DFT results

Li2CaTa2O7 (I4/mmm, No. 139) by r2SCAN meta-GGA → hole eff. mass (ab plane) 2.3 m₀, m_h* (∥ c) 5.5 m₀
Rb2LiNp3S8 (P1, No. 1) by r²SCAN+rVV10 → hole effective mass at 17 degrees from the direction perpendicular to the bc plane 2.9 m₀, hole effective mass m_h* at 5° from [010] 3.8 m₀
Li2AgRuCl8 (P2/m, No. 10) by r2SCAN meta-GGA → hole effective mass m_h* at 3° to the [101] axis 0.45 m₀, effective hole mass parallel to b 2.5 m₀, effective mass of holes in the [10−1] direction 17 m₀
Ag2RhF8 (C2/m) by r2SCAN meta-GGA → effective hole mass parallel to b 25 m₀, m_h* (12° from c) 34 m₀
C4H3FN2O2 (P21/c, No. 14) by r²SCAN+rVV10 → effective hole mass parallel to b 6.3 m₀, m_h* (16° from c) 22 m₀, hole effective mass at 16 degrees from the direction perpendicular to the bc plane 30 m₀
AcRh2O6 (P-31m, No. 162) by r2SCAN meta-GGA → hole eff. mass (ab plane) 1.2 m₀, m_h* (∥ c) 22 m₀
SrPbTe2 (R-3m, No. 166) by r²SCAN+rVV10 → hole eff. mass (ab plane) 0.42 m₀, m_h* (∥ c) 0.71 m₀
CsLiZnTe2 (I-4m2, No. 119) by r²SCAN+rVV10 → hole eff. mass (ab plane) 0.62 m₀, m_h* (∥ c) 4.3 m₀